Calculated properties

Y2O3 [Pbcn, no. 60], at p = 5 GPa
functional: HSE06
calculated band gap: 6.03 eV
observed: Y2O3 (Ia-3) at ambient pressure: band gap = 5.6 eV (approximate value)

ordered Mo2Si0.5Ge0.5 [I422, no. 97]
functional: LDA
volume: 14.4 Å³ per atom

SrLiBi [P-6m2, no. 187]
functional: PBEsol
remark: without LO-TO splitting
highest zone-center phonon: 367 cm⁻¹

YLiAu4 [R3m, no. 160], same cell size and shape as YPdAu4
functional: PBEsol
resistivity times mean free path, ρλ (along c): 49.87 10⁻¹⁶ Ω m²

Y2ZnGa3 [P3m1, no. 156]
functional: HSE06
density of states within about 0.2 eV of the Fermi level: 0.392 states/eV per atom

KNa2TlCl4 [P2/m, no. 10]
functional: PBEsol+D3
volume: 26.0 Å³ per atom

Fe3Si [Fm-3m], -3.6% uniaxial strain along [110], other dimensions held
functional: HSE06
density of states within about 0.2 eV of the Fermi level: 0.231 states/eV per atom
spin polarisation near the Fermi level: 2.93 %
largest spin moment on one atom: 2.907 μB
observed: unstrained Fe3Si (DO3, Fm-3m): ordered moment = 2.23 μB (for Fe, D site, 8 nearest Fe neighbours, neutron diffraction)

Ga3AlN4 [R3m], +0.8% uniaxial strain along [11-20]
functional: r²SCAN+rVV10
volume: 11.1 Å³ per atom